Computed values

Calculations on NiPtSi (#129) with HSE06 yield a density of states N(E) averaged over approximately EF ± 0.4 eV of 0.098 states/eV per atom.